First-principles data

Compound; Case; Theory; Remark; Result
Ti-alloyed polar Pca2₁ Hf₀.₅Zr₀.₅O₂ with Ti on 12.5% of cation sites; -2% biaxially strained (111) film, disorder represented by a single Hf₁₄Zr₁₄Ti₄O₆₄ SQS, concerted polarization flip, polar and spacer layers exchanging roles; DFT (LDA); not checked against measurements; "transition-state energy for polarization switching, relative to the initial polar state 47.5 meV per formula unit; E_reversed − E_initial (dopants fixed in place) -0.5 meV per formula unit; P_s along c (ΔP/2) 63.0 μC cm⁻²"
wurtzite ZnO with Ge on 4.17% of the cation sites and compensating vacancies on 4.17% of the cation sites; stress-free, one quasi-random Zn44Ge2O48 cell, uniform polarization reversal through the layered hexagonal structure; DFT-r2SCAN; not checked against measurements; "transition-state energy for polarization switching, relative to the initial polar state 90.6 meV per formula unit; E_reversed − E_initial (dopants fixed in place) 0.0 meV per formula unit; P_s along c (ΔP/2) 84.2 μC cm⁻²"
polar orthorhombic (Pca21) ZrO2; (101) film at +2% biaxial strain, uniform polarization reversal with oxygen crossing the cation planes, through Pbcm; DFT (LDA); not checked against measurements; "transition-state energy for polarization switching, relative to the initial polar state 165.1 meV per formula unit; P_s along c (ΔP/2) 69.3 μC cm⁻²"
wurtzite AlN co-doped with Ga (4.17% of cation sites) and La (4.17% of cation sites); zero stress, one Al₄₄Ga₂La₂N₄₈ SQS supercell, best unconstrained minimum-energy path found for switching 48 f.u.; HSE06 on r2SCAN+rVV10 geometries; not checked against measurements; transition-state energy for polarization switching, relative to the initial polar state 78.2 meV per formula unit
polar orthorhombic (Pca21) Hf0.5Zr0.5O2 with Er on 6.25% of the cation sites and compensating vacancies on 1.56% of the O sites; (001) film at -2% biaxial strain, one quasi-random Hf15Zr15Er2O63 cell, uniform polarization reversal with oxygen crossing the cation planes, through Pbcm; DFT-r2SCAN; not checked against measurements; "transition-state energy for polarization switching, relative to the initial polar state 144.1 meV per formula unit; E_reversed − E_initial (dopants fixed in place) 2.7 meV per formula unit; P_s along c (ΔP/2) 66.5 μC cm⁻²"
strontium-doped Hf₀.₅Zr₀.₅O₂ in the polar Pca2_1 phase, Sr on 3.12% of cation sites with compensating V_O on 1.56% of O sites; (001) thin film, 0% epitaxial strain, one Zr₁₆Hf₁₅SrO₆₃ SQS supercell, lowest unconstrained path found for ferroelectric switching of 32 f.u.; HSE06 on r2SCAN+rVV10 geometries; not checked against measurements; transition-state energy for polarization switching, relative to the initial polar state 37.1 meV per formula unit
ZrO₂ in the polar orthorhombic Pca2_1 structure with S substituted on 3.12% of the anion sites; Zr₃₂O₆₂S₂ cell relaxed to zero stress, spatially uniform P reversal passing through the tetragonal configuration; r2SCAN+rVV10; "not checked against measurements; the tetragonal structure is distorted"; "transition-state energy for polarization switching, relative to the initial polar state 80.3 meV per formula unit; E_reversed − E_initial (dopants fixed in place) 0.0 meV per formula unit; P_s along c (ΔP/2) 60.4 μC cm⁻²"
beryllium-doped HfO₂ in the polar Pca2_1 phase, Be on 3.12% of cation sites with compensating V_O on 1.56% of O sites; -2% biaxially strained (001) film, disorder represented by a single Hf₃₁BeO₆₃ SQS, concerted polarization flip, polar and spacer layers exchanging roles; DFT-r2SCAN; not checked against measurements; "transition-state energy for polarization switching, relative to the initial polar state 64.3 meV per formula unit; E_reversed − E_initial (dopants fixed in place) -9.8 meV per formula unit; P_s along c (ΔP/2) 51.5 μC cm⁻²"
polar orthorhombic (Pca21) Hf0.5Zr0.5O2 with Tm on 6.25% of the cation sites and compensating vacancies on 1.56% of the O sites; stress-free, one quasi-random Hf15Zr15Tm2O63 cell, uniform polarization reversal through the tetragonal structure; HSE06 on r2SCAN+rVV10 geometries; not checked against measurements; transition-state energy for polarization switching, relative to the initial polar state 44.1 meV per formula unit
Y- and P-codoped o-HfO₂ (Pca2₁), Y at 6.25% and P at 6.25% of the cation sublattice; zero stress, single Hf₂₈Y₂P₂O₆₄ SQS, homogeneous polarization switching via the tetragonal phase; DFT-r2SCAN; "not checked against measurements; the tetragonal structure is distorted"; "transition-state energy for polarization switching, relative to the initial polar state 26.9 meV per formula unit; E_reversed − E_initial (dopants fixed in place) -26.6 meV per formula unit; P_s along c (ΔP/2) 35.9 μC cm⁻²"
Pca2_1 ZrO₂:(Y,Gd) with 3.12% Y and 3.12% Gd on the cation sublattice and 1.56% charge-compensating V_O on the O sublattice; at zero stress, one Zr₃₀YGdO₆₃ SQS realization, spatially uniform switching, roles of polar and spacer layers exchanged; DFT-PBEsol; not checked against measurements; "transition-state energy for polarization switching, relative to the initial polar state 32.3 meV per formula unit; E_reversed − E_initial (dopants fixed in place) 16.3 meV per formula unit; P_s along c (ΔP/2) 48.0 μC cm⁻²"
wurtzite GaN co-doped with Zn (8.33% of cation sites) and Si (8.33% of cation sites); ε = +2% (biaxial), (0001) film, Ga₄₀Zn₄Si₄N₄₈ SQS supercell, collective wurtzite-to-wurtzite inversion via the layered-hexagonal geometry; DFT-PBEsol; not checked against measurements; "transition-state energy for polarization switching, relative to the initial polar state 433.1 meV per formula unit; E_reversed − E_initial (dopants fixed in place) 0.6 meV per formula unit; P_s along c (ΔP/2) 127.9 μC cm⁻²"
wurtzite AlN with Be on 8.33% of the cation sites and Ge on 8.33% of the cation sites; stress-free, one quasi-random Al40Be4Ge4N48 cell, uniform polarization reversal through the layered hexagonal structure; HSE06 on r2SCAN+rVV10 geometries; not checked against measurements; transition-state energy for polarization switching, relative to the initial polar state 255.0 meV per formula unit
polar orthorhombic (Pca21) HfO2 with Gd on 12.5% of the cation sites and compensating vacancies on 3.12% of the O sites; (001) film at +2% biaxial strain, one quasi-random Hf28Gd4O62 cell, uniform polarization reversal with the polar and spacer layers swapping roles; HSE06 on r2SCAN+rVV10 geometries; not checked against measurements; transition-state energy for polarization switching, relative to the initial polar state 38.7 meV per formula unit
gadolinium-doped HfO₂ in the polar Pca2_1 phase, Gd on 6.25% of cation sites with compensating V_O on 1.56% of O sites; Hf₃₀Gd₂O₆₃ SQS (one configuration), (111) film strained biaxially by +1%, collective polarization reversal, anions crossing the cation planes, Pbcm-mediated; DFT (LDA); not checked against measurements; "transition-state energy for polarization switching, relative to the initial polar state 164.7 meV per formula unit; E_reversed − E_initial (dopants fixed in place) 0.3 meV per formula unit; P_s along c (ΔP/2) 67.9 μC cm⁻²"
wurtzite GaN with Li on 8.33% of the cation sites and Zr on 16.7% of the cation sites; stress-free, one quasi-random Ga36Zr8Li4N48 cell, uniform polarization reversal through the layered hexagonal structure; HSE06 on r2SCAN+rVV10 geometries; not checked against measurements; transition-state energy for polarization switching, relative to the initial polar state 263.2 meV per formula unit
wurtzite GaN doped with 33.3% Lu on the cation sites; ε = -1% (biaxial), (0001) film, Ga₃₂Lu₁₆N₄₈ SQS supercell, collective wurtzite-to-wurtzite inversion via the layered-hexagonal geometry; DFT-PBEsol; not checked against measurements; "transition-state energy for polarization switching, relative to the initial polar state 375.4 meV per formula unit; E_reversed − E_initial (dopants fixed in place) 1.6 meV per formula unit; P_s along c (ΔP/2) 116.8 μC cm⁻²"
wurtzite GaN co-doped with Ca (16.7% of cation sites) and Zr (16.7% of cation sites); ε = -2% (biaxial), (0001) film, Ga₃₂Ca₈Zr₈N₄₈ SQS supercell, collective wurtzite-to-wurtzite inversion via the layered-hexagonal geometry; r2SCAN+rVV10; not checked against measurements; "transition-state energy for polarization switching, relative to the initial polar state 407.3 meV per formula unit; E_reversed − E_initial (dopants fixed in place) -3.0 meV per formula unit; P_s along c (ΔP/2) 123.3 μC cm⁻²"
polar orthorhombic (Pca21) ZrO2 with La on 6.25% of the cation sites and W on 3.12% of the cation sites; stress-free, one quasi-random Zr29La2WO64 cell, uniform polarization reversal with the polar and spacer layers swapping roles; DFT-r2SCAN; not checked against measurements; "transition-state energy for polarization switching, relative to the initial polar state 27.3 meV per formula unit; E_reversed − E_initial (dopants fixed in place) 4.1 meV per formula unit; P_s along c (ΔP/2) 46.9 μC cm⁻²"
Sn-alloyed polar Pca2₁ HfO₂ with Sn on 6.25% of cation sites; (001) thin film, +2% epitaxial strain, one Hf₃₀Sn₂O₆₄ SQS supercell, lowest unconstrained path found for ferroelectric switching of 32 f.u.; DFT (LDA); "not checked against measurements; the path passes a structure below both polar states; its saddle is one of uniform reversal"; transition-state energy for polarization switching, relative to the initial polar state 16.7 meV per formula unit
wurtzite AlN co-doped with In (12.5% of cation sites) and Gd (12.5% of cation sites); stress-free, one Al₃₆In₆Gd₆N₄₈ SQS, homogeneous ferroelectric reversal along the path through the layered-hexagonal nonpolar reference; DFT-r2SCAN; not checked against measurements; "transition-state energy for polarization switching, relative to the initial polar state 281.9 meV per formula unit; E_reversed − E_initial (dopants fixed in place) 1.9 meV per formula unit; P_s along c (ΔP/2) 121.2 μC cm⁻²"
thulium-doped ZrO₂ in the polar Pca2_1 phase, Tm on 6.25% of cation sites with compensating V_O on 1.56% of O sites; at zero stress, one Zr₃₀Tm₂O₆₃ SQS realization, spatially uniform switching, roles of polar and spacer layers exchanged; r2SCAN+rVV10; not checked against measurements; "transition-state energy for polarization switching, relative to the initial polar state 33.1 meV per formula unit; E_reversed − E_initial (dopants fixed in place) 14.7 meV per formula unit; P_s along c (ΔP/2) 48.1 μC cm⁻²"
HfO₂ in the polar orthorhombic Pca2_1 structure with S substituted on 1.56% of the anion sites; stress: 0, cell: Hf₃₂O₆₃S, polarization reversal path: lowest found without constraints, formula units switched: 32; HSE06 on r2SCAN+rVV10 geometries; not checked against measurements; transition-state energy for polarization switching, relative to the initial polar state 52.1 meV per formula unit
Ge- and Ce-codoped o-Hf₀.₅Zr₀.₅O₂ (Pca2₁), Ge at 6.25% and Ce at 6.25% of the cation sublattice; zero stress, single Hf₁₄Zr₁₄Ge₂Ce₂O₆₄ SQS, homogeneous polarization switching via the tetragonal phase; r2SCAN+rVV10; "not checked against measurements; the path passes a structure below both polar states; probably an upper bound"; transition-state energy for polarization switching, relative to the initial polar state 12.9 meV per formula unit
polar orthorhombic (Pca21) Hf0.5Zr0.5O2 with Sn on 6.25% of the cation sites; (111) film at +2% biaxial strain, one quasi-random Hf15Zr15Sn2O64 cell, lowest unconstrained path found for polarization reversal in 32 formula units; DFT-PBEsol; not checked against measurements; transition-state energy for polarization switching, relative to the initial polar state 36.2 meV per formula unit
wurtzite GaN doped with 16.7% Cr on the cation sites; zero stress, one Ga₄₀Cr₈N₄₈ SQS supercell, best unconstrained minimum-energy path found for switching 48 f.u.; DFT-r2SCAN; not checked against measurements; transition-state energy for polarization switching, relative to the initial polar state 113.8 meV per formula unit
wurtzite AlN with Mg and Hf substituting for 25% and 25% of all cations, respectively, and occupying entire [0001] cation columns; stress: 0, cell: Al₂₄Mg₁₂Hf₁₂N₄₈, polarization reversal path: lowest found without constraints, formula units switched: 48; DFT-r2SCAN; not checked against measurements; transition-state energy for polarization switching, relative to the initial polar state 49.7 meV per formula unit
wurtzite ZnS doped with 4.17% Ca on the cation sites; zero stress, one Zn₄₆Ca₂S₄₈ SQS supercell, best unconstrained minimum-energy path found for switching 48 f.u.; DFT (LDA); not checked against measurements; transition-state energy for polarization switching, relative to the initial polar state 79.9 meV per formula unit
wurtzite ZnS doped with 25% Ca on the cation sites; zero stress, one Zn₃₆Ca₁₂S₄₈ SQS supercell, best unconstrained minimum-energy path found for switching 48 f.u.; r2SCAN+rVV10; not checked against measurements; transition-state energy for polarization switching, relative to the initial polar state 60.0 meV per formula unit
polar orthorhombic (Pca21) Hf0.5Zr0.5O2 with Mg on 3.12% of the cation sites and compensating vacancies on 1.56% of the O sites; (001) film at +1% biaxial strain, one quasi-random Zr16Hf15MgO63 cell, uniform polarization reversal through the tetragonal structure; DFT-r2SCAN; not checked against measurements; "transition-state energy for polarization switching, relative to the initial polar state 50.0 meV per formula unit; E_reversed − E_initial (dopants fixed in place) 10.1 meV per formula unit; P_s along c (ΔP/2) 44.3 μC cm⁻²"
wurtzite GaN doped with 8.33% In on the cation sites; (0001) thin film, +1% epitaxial strain, one Ga₄₄In₄N₄₈ SQS supercell, lowest unconstrained path found for ferroelectric switching of 48 f.u.; DFT (LDA); not checked against measurements; transition-state energy for polarization switching, relative to the initial polar state 113.2 meV per formula unit
wurtzite AlN co-doped with Ga (8.33% of cation sites) and Lu (8.33% of cation sites); zero stress, one Al₄₀Ga₄Lu₄N₄₈ SQS supercell, best unconstrained minimum-energy path found for switching 48 f.u.; DFT (LDA); not checked against measurements; transition-state energy for polarization switching, relative to the initial polar state 88.6 meV per formula unit